elemental silicon, hafnium in an interstitial position, lowest-energy structure on the migration pathway by DFT (r2SCAN) (remark: this method missed its lab check) -> relaxation volume (charge +1, Fermi level at the valence band top) 13.8 Å³, relaxation volume (charge +1, Fermi level at the conduction band bottom) 11.0 Å³
Mo3Al in Pm-3n, interstitial Cl, most stable site, Cl next to 3 Mo and 2 Al by DFT (r2SCAN) (remark: rough, from a coarse k-mesh) -> relaxation volume 20.5 Å³
bixbyite diindium trioxide, cobalt-for-indium substitution, lowest-energy configuration for each charge state by DD-r2SCAN (remark: not checked against measurements) -> relaxation volume (charge 0) -7.6 Å³
metallic silver, boron in an interstitial position, lowest-energy structure on the migration pathway by DFT (PBEsol) (remark: this method missed its lab check) -> relaxation volume 10.5 Å³
tetragonal titanium trialuminide in I4/mmm, titanium antisite on the aluminum site, Al 2b site, D0_22 structure by DFT (r2SCAN) -> relaxation volume (256-site supercell) 2.5 Å³, distance from the defect atom to the nearest Ti atom 2.77 Å, Bader charge of the Ti defect atom 0.70 e
beta-gallium sesquioxide, lithium-for-gallium substitution, lowest-energy configuration for each charge state by hybrid DFT (HSE06) (remark: not checked against measurements) -> relaxation volume (charge -2, Fermi level at the valence band top) 3.6 Å³, relaxation volume (charge -2, Fermi level at the conduction band bottom) -11.2 Å³, slope of the formation energy with tensile biaxial strain in the (001) plane (charge -2, Fermi level at the valence band top) -52 meV/%, slope of the formation energy with tensile strain under uniaxial stress along [100] (charge -2, Fermi level at the valence band top) -7 meV/%
hafnon (hafnium(IV) silicate), manganese-for-hafnium substitution, lowest-energy configuration for each charge state by DFT (r2SCAN) (remark: not checked against measurements) -> relaxation volume (charge -1, Fermi level at the valence band top) -3.3 Å³, relaxation volume (charge -1, Fermi level at the conduction band bottom) -7.3 Å³
4H-carborundum, tungsten in an interstitial position, lowest-energy configuration for each charge state by hybrid DFT (HSE06) (remark: not checked against measurements) -> relaxation volume (charge 0) 14.6 Å³, slope of the formation energy with tensile biaxial strain in the (001) plane (charge 0) -564 meV/%, slope of the formation energy with tensile strain under uniaxial stress along [100] (charge 0) -223 meV/%
orthorhombic HfAl in Cmcm, aluminum antisite on the hafnium site by DFT (r2SCAN) -> relaxation volume (96-site supercell) -4.7 Å³
rock-salt TaC in Fm-3m, B on C's site by DFT (PBEsol) (remark: not checked against measurements) -> relaxation volume 1.7 Å³, slope of the formation energy with tensile biaxial strain in the (001) plane -62 meV/%, slope of the formation energy with tensile strain under uniaxial stress along [100] -27 meV/%
orthorhombic titanium disilicide in Fddd, rhodium-for-silicon substitution, a < b < c by DFT (r2SCAN) -> relaxation volume (192-site supercell) 4.0 Å³, distance from the defect atom to the nearest Si atom 2.51 Å, Bader charge of the Rh defect atom -1.02 e
monoclinic zirconium(IV) oxide, nitrogen-vacancy pair (N(O)–Vac(O)), lowest-energy configuration for each charge state by DFT (r2SCAN) (remark: not checked against measurements) -> relaxation volume (charge -1, Fermi level at the valence band top) 2.0 Å³, relaxation volume (charge -1, Fermi level at the conduction band bottom) 1.9 Å³, slope of the formation energy with tensile biaxial strain in the (001) plane (charge -1, Fermi level at the valence band top) -59 meV/%, slope of the formation energy with tensile strain under uniaxial stress along [100] (charge -1, Fermi level at the valence band top) -57 meV/%
monoclinic hafnium(IV) oxide, tungsten-oxygen pair (W(Hf)–O(i)), lowest-energy configuration for each charge state by DFT (r2SCAN) (remark: not checked against measurements) -> relaxation volume (charge 0) -3.8 Å³, slope of the formation energy with tensile biaxial strain in the (001) plane (charge 0) 147 meV/%, slope of the formation energy with tensile strain under uniaxial stress along [100] (charge 0) 93 meV/%
CaF2-type nickel disilicide, ruthenium-for-nickel substitution by DFT (r2SCAN) (remark: not checked against measurements) -> relaxation volume 3.4 Å³, slope of the formation energy with tensile biaxial strain in the (001) plane -21 meV/%, slope of the formation energy with tensile strain under uniaxial stress along [100] -6 meV/%
cubic Al2La in Fd-3m, lanthanum vacancy defect by DFT (r2SCAN) -> relaxation volume (96-site supercell) -8.2 Å³
B2 RuAl in Pm-3m, Au on Ru's site by DFT (PBEsol) (remark: not checked against measurements) -> relaxation volume 3.2 Å³, slope of the formation energy with tensile biaxial strain in the (001) plane -46 meV/%, slope of the formation energy with tensile strain under uniaxial stress along [100] -15 meV/%
hexagonal Zr4Al3 in P6/mmm, aluminum antisite on the zirconium site, zirconium site at Wyckoff position 2e by DFT (r2SCAN) -> relaxation volume (189-site supercell) -6.1 Å³, distance from the defect atom to the nearest Zr atom 2.63 Å, Bader charge of the Al defect atom -0.34 e
gallium monophosphide, chlorine in an interstitial position, lowest-energy structure on the migration pathway by hybrid DFT (HSE06) (remark: a rival form or path lies close; not checked against measurements) -> relaxation volume (charge +1, Fermi level at the valence band top) 24.1 Å³, relaxation volume (charge +1, Fermi level at the conduction band bottom) 20.9 Å³
β-Si3N4 in P63/m, interstitial Be, in the lowest form on its migration path by DFT (r2SCAN) (remark: a rival form or path lies close; not checked against measurements) -> relaxation volume (charge +2, Fermi level at the valence band top) 5.2 Å³, relaxation volume (charge +2, Fermi level at the conduction band bottom) 9.8 Å³
Ni5Al3 in Cmmm, Ni vacancy, the 2a Ni site, with the a axis shorter than b by DFT (r2SCAN) -> relaxation volume (192-site supercell) -2.5 Å³, distance from the vacant site to the nearest Al atom 2.42 Å
rutile SnO2 in P42/mnm, Mn on Sn's site, in its lowest form at each charge by hybrid DFT (HSE06) (remark: not checked against measurements) -> relaxation volume (charge 0) -8.8 Å³
rhombohedral lanthanum aluminium oxide in R-3c, oxygen vacancy defect, lowest-energy configuration for each charge state by DD-r2SCAN (remark: rough, as the host's stress is far from linear; not checked against measurements) -> relaxation volume (charge +1, Fermi level at the valence band top) -0.7 Å³, relaxation volume (charge +1, Fermi level at the conduction band bottom) -2.1 Å³
CuAu-I ordered In0.5Ga0.5As, hydrogen in an interstitial position, alloy with ordered site occupancies, energetically preferred defect structure taken separately for each charge by DFT (r2SCAN) (remark: not checked against measurements) -> relaxation volume (charge +1, Fermi level at the valence band top) 14.8 Å³, relaxation volume (charge +1, Fermi level at the conduction band bottom) 30.2 Å³, slope of the formation energy with tensile biaxial strain in the (001) plane (charge +1, Fermi level at the valence band top) -107 meV/%, slope of the formation energy with tensile strain under uniaxial stress along [100] of the tetragonal cell (charge +1, Fermi level at the valence band top, minimum over orientations) -72 meV/%, slope of the formation energy with tensile strain under uniaxial stress along [100] of the tetragonal cell (charge +1, Fermi level at the valence band top, maximum over orientations) -33 meV/%
rutile GeO2 in P42/mnm, As on Ge's site next to a vacancy of O, in its lowest form at each charge by hybrid DFT (HSE06) (remark: the pair may not be bound; not checked against measurements) -> relaxation volume (charge +3, Fermi level at the valence band top) 5.4 Å³, relaxation volume (charge +3, Fermi level at the conduction band bottom) 30.7 Å³, slope of the formation energy with tensile biaxial strain in the (001) plane (charge +3, Fermi level at the valence band top) -132 meV/%, slope of the formation energy with tensile strain under uniaxial stress along [100] (charge +3, Fermi level at the valence band top) -36 meV/%